compound, space group, system, method, remark, result
clean Ru(0001) surface, -, "band of the rock of CH3 bonded to three Ru (the lower in wavenumber of 2 such; one mode per cell) at the reacting site after the step OMe* → O* + CH3* (earlier: OMe is adsorbed alone), computational cell 1.0 nm² in area", r²SCAN+rVV10, such values missed their lab check in r2SCAN+rVV10; the product may have lower forms, ω_harm 442 cm^-1; harmonic frequency with H replaced by D 333 cm^-1
H-terminated Si(111) (one H per surface Si atom), -, "band of the Hf-N stretch of N bonded to two C and Hf (mixed with the rock of CH3 bonded to C; 2 modes per cell) at the reacting site after the step Si-H* + Hf(NEtMe)4 → Si-Hf(NEtMe)3* + HNEtMe, computational cell 1.2 nm² in area", r²SCAN+rVV10, the product may have lower forms, mean harmonic wavenumber weighted by IR intensity 581 cm^-1; harmonic frequency with H replaced by D 505 cm^-1
wurtzite GaN, P63mc, "B on Ga's site next to interstitial N, charge +3, Cs symmetry, local vibrational mode: the 11th highest of 13, in a phonon gap", r²SCAN, "its lab check passed, but had no case like this", harmonic vibrational wavenumber 377 cm^-1; harmonic vibrational frequency with the defect's ¹⁴N replaced by ¹⁵N 375 cm^-1; harmonic vibrational frequency with the defect's ¹¹B replaced by ¹⁰B 379 cm^-1
"Si0.5Ge0.5(100), with OH on each dimer's Si and H on its Ge, on alternate sides of the row", -, "band of the bend of OH bonded to Si (mixed with the Si-O stretch of OH bonded to Si; motion of the slab's own bonds; one mode per cell), 1.2 nm² cell", r²SCAN+rVV10, one random arrangement of the alloy, ω_harm 886 cm^-1
zinc-blende GaAs, -, "S incorporated on the As sublattice neighboring the Ga vacancy, charge -2, C3v symmetry, local vibrational mode: the only one, 2-fold degenerate", HSE06 at r²SCAN's lattice, may lie within the host's longitudinal optical band, "harmonic vibrational frequency (64-site supercell, single k-point) 303 cm^-1"
α-cristobalite SiO2(101) with 4.9 single silanols per nm², -, "band of the O-H stretch of hydrogen-bonded OH bonded to Si (one mode per cell) at the reacting site before the step O-HfCl2(OH)* + H2O → O-HfCl(OH)2* + HCl (earlier: HfCl4 binds at O-H and loses Cl as HCl, then H2O replaces the grafted group's Cl with OH, releasing HCl), 1.6 nm² cell", PBEsol, such values missed their lab check in r2SCAN+rVV10, ω_harm 3144 cm^-1
"hydroxylated α-Al2O3(0001), with 15.3 bridging OH per nm²", -, "band of the O-H stretch of hydrogen-bonded OH bonded to two Al and Hf (one mode per cell) at the reacting site after the step O-H* + O-Hf(OH)3* → (O)2Hf(OH)2* + H2O (earlier: HfCl4 binds at O-H and loses Cl as HCl, then H2O replaces the grafted group's Cl with OH, releasing HCl (three times)), 1.4 nm² cell", rev-vdW-DF2, such values missed their lab check in r2SCAN+rVV10; the product may have lower forms, ω_harm 3317 cm^-1
diamond-cubic Ge, -, "substitutional Ga atom neighboring a H interstitial, at the measured lattice, charge 0, Cs but nearly C3v symmetry, local vibrational mode: the highest of 3, mainly a stretch of Ge-H", HSE06, "rough, as the stretch pulls hard on its neighbours", "harmonic vibrational frequency (64-site supercell, single k-point) 2054 cm^-1"
zinc-blende CdTe, F-43m, "F on Te's site next to a vacancy of Cd, charge -1, Cs symmetry, local vibrational mode: the highest of 2, an asymmetric Cd-F-Cd stretch", HSE06 at r²SCAN's lattice, -, "harmonic vibrational frequency (64-site supercell, single k-point) 331 cm^-1"
clean Al(111) surface, -, "band of the antisymmetric N-C stretch of CH3 bonded to N (mixed with the rock of CH3 bonded to N; the lower in wavenumber of 2 such; one mode per cell) at the reacting site before the step SiMe3* → SiMe2* + Me* (earlier: SiMe3(NMe2) dissociates at its bond to NMe2), computational cell 1.1 nm² in area", rev-vdW-DF2, such values missed their lab check in r2SCAN+rVV10, ω_harm 1013 cm^-1
clean Mo(110) surface, -, "band of the C-H stretch of CH3 bonded to In and Mo (the higher in wavenumber of 2 such; one mode per cell) at the reacting site after the step InMe3 → InMe2* + Me*, computational cell 1.1 nm² in area", r²SCAN+rVV10, such values missed their lab check in r2SCAN+rVV10; the product may have lower forms, ω_harm 3036 cm^-1; anharmonicity-corrected wavenumber (Morse model) 2904 cm^-1; harmonic frequency with H replaced by D 2204 cm^-1
cubic Y2O3, Ia-3, "Si on Y's site next to Zr on Y's site, charge 0, C1 symmetry, local vibrational mode: the highest of 3", RPBE at r²SCAN's lattice, "its lab check passed, but had no case like this", harmonic vibrational wavenumber 736 cm^-1
zincite (ZnO), -, "Al incorporated on the Zn sublattice neighboring Sn incorporated on the Zn sublattice, charge +1, Cs symmetry, local vibrational mode: the highest of 7, mainly a stretch of O-Al", PBEsol at r²SCAN's lattice, "its lab check passed, but had no case like this; the structure may be metastable in r2SCAN", harmonic vibrational wavenumber 655 cm^-1
aminated monoclinic HfO₂(001) with surface densities of 3.8 bridging NH₂/nm² and 3.8 bridging OH/nm², -, "band of the Mo-O stretch of O bonded to Hf and Mo (mixed with the wag of NH2 bonded to two Hf; one mode per cell) at the reacting site after the step N-H* + MoO2Cl2 → N-MoO2Cl* + HCl, computational cell 1.1 nm² in area", rev-vdW-DF2, such values missed their lab check in r2SCAN+rVV10; the product may have lower forms, ω_harm 776 cm^-1
wurtzite BeO, P63mc, "B on Be's site next to F on O's site, charge -2, C1 symmetry, local vibrational mode: the only one, mainly a stretch of O-B", r²SCAN, "its lab check passed, but had no case like this; may lie within the host's longitudinal optical band", "harmonic vibrational wavenumber 1110 cm^-1; harmonic vibrational frequency (104-site supercell, single k-point) 1111 cm^-1; harmonic vibrational frequency with the defect's ¹¹B replaced by ¹⁰B 1128 cm^-1"
HfSiO4, I41/amd, "Si on Hf's site next to Y on Hf's site, charge -1, Cs symmetry, local vibrational mode: the only one, mostly of atoms other than the defect's Si, in a phonon gap", r²SCAN, "its lab check passed, but had no case like this", "harmonic vibrational wavenumber 736 cm^-1; harmonic vibrational frequency (96-site supercell, single k-point) 758 cm^-1; ω_harm (defect ²⁸Si → ³⁰Si) 735 cm^-1; harmonic frequency ω with an O atom 1.73 Å away from the defect's Si labeled as ¹⁸O instead of ¹⁶O 713 cm^-1"
romarchite (SnO), -, "F incorporated on the O sublattice neighboring a H interstitial, charge +2, C1 symmetry, local vibrational mode: the 3rd highest of 3, a bend or wag of H across its bond to O", HSE06 at r²SCAN's lattice, -, "harmonic vibrational frequency (72-site supercell, single k-point) 826 cm^-1"
zinc-blende AlAs, -, "O incorporated on the As sublattice neighboring the Al vacancy, charge 0, C3v symmetry, local vibrational mode: the 2nd highest of 5", RPBE at r²SCAN's lattice, the ground state's spin is unsure; may lie within the host's longitudinal optical band, "harmonic vibrational frequency (64-site supercell, single k-point) 410 cm^-1"
"NH₂/H-terminated AlN(101̄0) (one NH₂ on each surface Al, one H on each surface N)", -, "band of the bend of NH bonded to three Al (the 4th highest in wavenumber of 4 such; one mode per cell) at the reacting site after the step N-H* + HfCl4 → N-HfCl3* + HCl, computational cell 0.9 nm² in area", PBEsol, the product may have lower forms, ω_harm 907 cm^-1
α-quartz GeO₂, -, "Al incorporated on the Ge sublattice neighboring a H interstitial, charge 0, C1 symmetry, local vibrational mode: the 2nd highest of 6, a bend or wag of H across its bond to O", HSE06 at r²SCAN's lattice, -, harmonic vibrational wavenumber 1211 cm^-1
zinc-blende InP, F-43m, "C on P's site next to C on P's site, charge +2, Cs symmetry, local vibrational mode: the 4th highest of 5, in a phonon gap", r²SCAN, "its lab check passed, but had no case like this", harmonic vibrational wavenumber 213 cm^-1; wavenumber ν̃ in the harmonic approximation with both defect C atoms labelled with C-13 instead of C-12 206 cm^-1
amorphous InGaZnO4 with 6.9 OH per nm², -, "band of the twist of SiH2 bonded to two O (mixed with the bend of OH bonded to two Zn; one mode per cell) at the reacting site after the step O-H* + O-SiH3* → (O)2SiH2* + H2 (earlier: SiH3(NiPr2) binds at O-H and loses NiPr2 as HNiPr2), 1.2 nm² cell", PBEsol, "such values missed their lab check in r2SCAN+rVV10; one small patch, and a learned potential made the glass; the product may have lower forms", ω_harm 700 cm^-1
zinc-blende ZnS, -, "S on the Zn site, charge +2, Cs symmetry, further mode above the host's phonon bands: the highest of 7 calculated, largest on an S with 4 Zn as neighbours", r²SCAN, "the structure may be metastable in r2SCAN; the ground state's spin is unsure; the defect has a further local mode, which wasn't calculated", harmonic vibrational wavenumber 420 cm^-1
bare Co(0001), -, "band of the bend of NH bonded to C and two Co (the 3rd highest in wavenumber of 3 such; one mode per cell) at the reacting site after the step aniline → NHPh* + H* (aniline dissociates at a bond to H), 0.8 nm² cell", PBEsol, such values missed their lab check in r2SCAN+rVV10; the product may have lower forms, ω_harm 612 cm^-1